Calculated properties

formula, symmetry, system, method, remark, result
Ti-Pd compound Ti₄Pd, I4/mmm, "(001) slab, thickness t = 8.5 Å", r²SCAN+SOC, -, electron work function 3.45 eV
yttrium indium oxide (YInO₃), P6₃cm, "platinum replacing indium (Pt_In), 1 of 6 replaced", DFT-LDA, doubtful: it includes the strain energy of another functional's geometry, substitutional energy 4.43 eV
Ba-Sr-Mg compound Ba₂Sr₈Mg, C2/m, "(110) slab, thickness t = 18.2 Å", PET-MAD-S 1.6 (machine-learned potential), -, E_surf 0.43 J m-2
rhodium palladium antimonide (Rh₂PdSb), I4/mmm, "neutral antimony monovacancy (V_Sb), 32 atoms/cell", r2SCAN meta-GGA, -, density of electronic states g(E) within roughly 0.4 eV on either side of the Fermi level 1.056 states/eV per atom
Y-Pd-Ag compound Y₃Pd₃Ag₂, P6₃/mcm, -, DFT (PBEsol), -, density of electronic states g(E) within roughly 0.4 eV on either side of the Fermi level 0.635 states/eV per atom; elastic stiffness c11 121.5 GPa; elastic stiffness c12 62.72 GPa; elastic stiffness c13 48.00 GPa; elastic stiffness c33 143.5 GPa; elastic stiffness c44 -4.81 GPa
Ti-Pd-Al compound TiPdAl, P6₃/mmc, -, HISS, -, density of electronic states g(E) within roughly 0.4 eV on either side of the Fermi level 0.471 states/eV per atom
Ag-Cu-In compound AgCu₃In, P1̄, "neutral copper monovacancy (V_Cu) (site 3 of 4), 30-site supercell, all Δμ = 0 relative to the elemental phases", optPBE-vdW, doubtful: it includes the strain energy of another functional's geometry, energy of formation 0.30 eV
Pd6AuAg, P4/mmm, -, r²SCAN+SOC, -, density of electronic states g(E) within roughly 0.4 eV on either side of the Fermi level 1.098 states/eV per atom
Au-Ag-In compound AuAg₂In, I4/mmm, "(100) slab, thickness t = 4.1 Å", r²SCAN+SOC, doubtful: it includes the strain energy of another functional's geometry, E_surf 0.85 J m-2
gold silver germanide (Au₅Ag₄Ge), P4/mmm, "(101) slab, thickness t = 5.7 Å", PBEsol+D3(BJ), -, density of electronic states g(E) within roughly 0.2 eV on either side of the Fermi level 0.275 states/eV per atom
calcium silver fluoride (CaAgF₄), I4₁/a, -, DFT (PBEsol), -, bulk modulus K 66 GPa
Cd₃Hg₃S₅Te, Cm, "neutral antisite tellurium on the sulfur sublattice (Te_S) (site 3 of 3), 36 atoms/cell", HSE06 hybrid DFT, -, calculated largest gap near E_F 1.127 eV; calculated HOMO-LUMO energy gap ΔE_HL 1.127 eV